gas-phase dissociative ionization e⁻ + Si2Me6 → SiMe3⁺ + SiMe3 + 2 e⁻ by B2GP-PLYP-D3(BJ)//ωB97X-D3(BJ) (remark: not checked against measurements) => thermochemical threshold at 0 K 9.54 eV
Ge-O bond cleavage in GeH₃-OH by H₃PO₄ in aqueous solution, with 3 extra explicit water molecules and 1 M etchant, via an associative route by ωB97M-V/C-PCM//B3LYP-D4 (remark: this method missed its lab check; a structure keeps a stray imaginary mode) => Gibbs free energy change from the separated reactants to the product complex at 25 °C -4.8 kJ mol⁻¹
amorphous SiO2 with 4.1 OH per nm², reaction O-H* + Ru(EtCp)2 → O-Ru(EtCp)* + EtCpH (Ru(EtCp)2 = bis(ethylcyclopentadienyl)ruthenium) at a full inhibitor layer of tris(dimethylamino)(methyl)silane (bound by SiMe(NMe2)3 + H* → SiC5H15N2* + C2H7N; 1.4 per nm²), less one molecule per cell,, 1.45 nm² cell, gas at 10 Pa by transition-state theory on ωB97M-V//r2SCAN+rVV10 (remark: not checked against measurements; one patch of a glass that a learned potential made; the slab has a lower form; with estimated vibrations) => Arrhenius activation energy for reaction from the adsorbed state (250 °C) 2.21 eV, log10 of the rate constant from the adsorbed state in s⁻¹ at 250 °C -8.6, log10(k_−1/s⁻¹) for the reverse step at 250 °C 1.1, k_B T² d ln k_des/dT for the gaseous product at 250 °C 1.78 eV, decadic logarithm of the rate constant for release of the gaseous product from the surface in s⁻¹ at 250 °C -1.1, log10(r_fwd / s⁻¹) per site at 250 °C, reverse reaction neglected -11.8
In-Zn-O in the amorphous phase (In:Zn at. ratio 1:3), O atom (bonded to 2 In and 1 Zn; 3.09 Å from the defect) at an O vacancy holding one H (charge -1; as H on metal; the missing O was bonded to 4 Zn; nearest metals Zn at 1.3 Å, Zn at 1.7 Å, Zn at 1.7 Å, Zn at 2.8 Å and In at 3.3 Å) by LAK on r2SCAN geometries (remark: such values missed their lab check; a learned potential made the glass; it may ionize in a larger cell; metals trap two of the electrons, and in HSE06 such forms are almost never as stable as charge +1; includes a lasting rearrangement of the glass) => ¹⁷O quadrupole coupling C_Q (eQV_zz/h) 3.56 MHz
amorphous InGaZnO₄, In atom (bonded to 5 O; to 6 O without the defect; 3.67 Å from the defect) at interstitial H (charge -1; as a hydroxyl; nearest metals Ga at 2.5 Å, Ga at 2.7 Å, In at 2.7 Å, Zn at 2.7 Å and Ga at 2.8 Å) by r2SCAN (remark: such values missed their lab check, which had only other elements; a learned potential made the glass; it may ionize in a larger cell; metals trap two of the electrons, and in HSE06 such forms are almost never as stable as charge +1; includes a lasting rearrangement of the glass) => ¹¹⁵In NMR quadrupolar coupling parameter C_Q 314 MHz, η_Q 0.67
N2H4 adsorbed on Ru(0001) precovered with 1.3 (EtCp) per nm², 1.59 nm² cell by rev-vdW-DF2 (remark: this method missed its lab check on clean surfaces; the clean surface's cell may differ in width) => weakening of adsorption relative to the clean surface (positive if weaker) 0.27 eV
CH₃NH* → CH₂NH* + H* on the Si/Ti-terminated C54-TiSi₂(131) surface (lattice parameters a < b < c) by optB88-vdW//rev-vdW-DF2 (remark: not checked against measurements) => energy change of the surface reaction, each species adsorbed on its own 0.20 eV
BH3 adsorbed on bare Ir(111), coverage 0.98 per nm², intact by RPBE (remark: at best metastable, as a reacted form is lower in r2SCAN+rVV10) => minimum B-Ir distance between adsorbate B and surface Ir 2.15 angstrom
Sc₃PbC (space group Pm-3m, cubic), r²SCAN geometry by r2SCAN => specific Sharvin conductance, (001) plane 0.393 ×10¹⁵ S/m², specific Sharvin conductance, (110) plane 0.362 ×10¹⁵ S/m², specific Sharvin conductance, (111) plane 0.361 ×10¹⁵ S/m²
HF-adsorbed β-Si₃N₄(10-10) (2.3 molecules/nm², initially bare), reaction HF(g) → HF(surface, split or whole), 1.32 nm^2 surface supercell by rev-vdW-DF2//r2SCAN+rVV10 (remark: not checked against measurements; a rebuilt layer, which a real surface needn't reach) => coverage-averaged reaction energy, 0 → this coverage -4.58 eV, coverage-averaged reaction energy, 1.5 nm⁻² → this coverage -4.68 eV
gas-phase reaction SiCl3(CH2CH2CH3) + Si(NH2)(OSiH3)3 → Si(OSiH3)3(NHSiCl2(CH2CH2CH3)) + HCl, second reactant: a molecular model of an amino group on oxide; surface modeled: silicon oxynitride by r2SCAN-D4//ωB97X-D3(BJ) (remark: not checked against measurements) => H(TS) − H(separated reactants) at 298 K on the singlet (S = 0) surface 49.2 kJ mol⁻¹
[Au(C₂H₉N₂)(OH)]⁺ in aqueous solution, linear, singlet, ligand bound by 1 amine N, protonated at amine N; ligand, in any protonation state: ethylenediamine by B3LYP-D4/C-PCM with no outer waters => Au–N coordination bond length for the ligand's amine group 2.077 angstrom, length of the Au–O(H) bond 2.011 angstrom
pristine Ru(0001) against hydroxylated m-ZrO₂(-111) carrying 4.5 μ-OH per nm², initial uptake of tricarbonyl(1,3-cyclohexadiene)ruthenium with no inhibitor, precursor pressure at the surface 10 Pa by transition-state theory on rev-vdW-DF2//r2SCAN+rVV10 (no better than guessing on published processes) (remark: this method missed its lab check on sticking probabilities; first steps on ideal surfaces, not a film's selectivity; the limits are for a further step that takes 1 s or no time; this approach missed its lab check on selectivity; uptake on Ru(0001) may be too high) => lower bound on the uptake rate on Ru(0001) relative to that on ZrO₂ at 150 °C, as log10 11.1, lower bound on the uptake rate on Ru(0001) relative to that on ZrO₂ at 250 °C, as log10 10.4, lower bound on the uptake rate on Ru(0001) relative to that on ZrO₂ at 350 °C, as log10 9.8, upper limit of the log10 uptake-rate ratio Ru(0001)/ZrO₂ at 150 °C 14.4, upper limit of the log10 uptake-rate ratio Ru(0001)/ZrO₂ at 250 °C 12.7, upper limit of the log10 uptake-rate ratio Ru(0001)/ZrO₂ at 350 °C 11.5
clean TiN(100) with adsorbed CF, coverage 0.86 per nm², reacted: split into C (on N and Ti) and F (on Ti), 1 C-F bond opened by r2SCAN+rVV10 (remark: this method missed its lab check; other products may be lower) => energy of reactive adsorption from the gas phase, negative for exothermic adsorption -5.14 eV
amorphous Al2O3 with 7.2 F per nm², reaction Al(C2H5)* + 2 F* → Al vacancy + AlF2(C2H5)(g) at a top Al atom (originally bonded to 2 O and 2 F), 1.11 nm² cell by RPBE//r2SCAN+rVV10 (remark: not checked against measurements; one patch of a glass that a learned potential made; the surface is metastable, as it has a lower form) => E_des of the etch product 1.44 eV
bare (-111) surface of monoclinic HfO₂, N atom (in C9H24HfN3; bonded to 2 C and Hf, and to Hf of the surface; one of 2 alike) of the adsorbed product of the step Hf(NEtMe)4 → Hf(NEtMe)3* + NEtMe*, at a coverage of 0.76/nm² by PBEsol ΔSCF on r2SCAN+rVV10 geometries (remark: not checked against measurements; the product may have lower forms) => nitrogen 1s core-level shift (CLS) from the N site with 2 C and one Hf as nearest neighbours in an isolated Hf(NEtMe)4 molecule 0.50 eV
BaAu₅ (space group P6/mmm, hexagonal), r²SCAN geometry by HSE06 => Fermi velocity averaged over the Fermi surface 9.49 ×10⁵ m/s
one Co atom on free-standing monolayer h-BN with a four-atom hole (one N and its three neighbours) by rev-vdW-DF2 on r2SCAN+rVV10 geometries (remark: the same calculation in r2SCAN+rVV10 missed its lab check) => adsorption energy at the most stable site, relative to the isolated atom (positive = bound) 6.50 eV, energy relative to an adatom on the pristine sheet at its deepest site -5.94 eV
HfZrO₄ (space group Pc, monoclinic), substitutional Cu impurity at the Hf site (Cu(Hf)), net magnetization 1 μB (q = -2), 0 μB (q = -3) by DD-r2SCAN (remark: such values missed their lab check) => relaxation energy in charge state -2, from the equilibrium geometry of charge state -3 1.37 eV, Huang–Rhys factor S for relaxation in charge state -2 from the geometry of charge state -3 43, effective vibrational quantum ħΩ at charge -2 along the generalized coordinate Q between charge states -2 and -3 27 meV, relaxation energy in charge state -3, from the equilibrium geometry of charge state -2 1.06 eV, Huang–Rhys factor S for relaxation in charge state -3 from the geometry of charge state -2 41, effective vibrational quantum ħΩ at charge -3 along the generalized coordinate Q between charge states -2 and -3 21 meV
a layer of atomic O on the Al/Ir-terminated IrAl(110) surface, 5.9 O atoms/nm² by RPBE on rescaled rev-vdW-DF2 geometries (remark: the same calculation in rev-vdW-DF2 missed its lab check on pure metals) => mean adsorption energy per O atom (O taken from gaseous H2O minus H2, negative if exothermic) -0.22 eV
clean GaP(110) with adsorbed SiCl₄, 0.80 intact molecules per nm² by HSE06-D3//r2SCAN+rVV10 (remark: the same calculation in r2SCAN+rVV10 missed its lab check; at best metastable, as a reacted form is lower in r2SCAN+rVV10) => electronic adsorption energy ΔE_ads, exothermic negative -0.69 eV
m-ZrO₂, F–H defect pair (Fᵢ–Hᵢ), charge -1, spin 1/2, about C1 symmetry, nucleus: Zr with 7 O at 2.06 to 2.23 Å, 3.42 Å from the atom with the most spin by HSE06 (remark: hardly checked against measurements for such a metal; this charge is never the stable one; much of the isotropic part may be the PAW potential's error; the isotropic part is numerically unsure by about 3 MHz; the orbital term is left out, and may be large; the isotropic part lacks core polarization) => smallest-magnitude principal value of the ⁹¹Zr hyperfine tensor -3.66 MHz, A(⁹¹Zr) principal value (middle in magnitude) -6.41 MHz, largest-magnitude principal value of the ⁹¹Zr hyperfine tensor -6.52 MHz
cubic BAs (space group F-43m), interstitial N, charge +1, no free-carrier scattering, 1e20 defects/cm³ by PBEsol (partly with r2SCAN force constants) + T-matrix and Boltzmann transport (remark: the same calculation in r2SCAN missed its lab check on dopants that give free carriers; from a small supercell, whose images affect the defect strongly; rough, as an atom is too loosely held to be harmonic; rough, as its distortion may be an artifact of one k-point) => mean defect-induced phonon scattering rate at 1.5 THz 1.3 ns⁻¹, mean defect-induced phonon scattering rate at 2 THz 5.8 ns⁻¹, mean defect-induced phonon scattering rate at 3 THz 140 ns⁻¹, mean defect-induced phonon scattering rate at 4 THz 89 ns⁻¹, mean defect-induced phonon scattering rate at 6 THz 47 ns⁻¹, mean defect-induced phonon scattering rate at 8 THz 44 ns⁻¹
Si(100)-(2×1), with one F on each dimer atom, etch step (*Si)2(*SiF)Si• + F2(g) → (*Si)2(*SiF)SiF + F(g) (the dangling bond taking F from F2), 1.18 nm² cell by rev-vdW-DF2//r2SCAN+rVV10 (remark: not checked against measurements; other bonds change too) => overall reaction energy, separated reactants to separated products -3.56 eV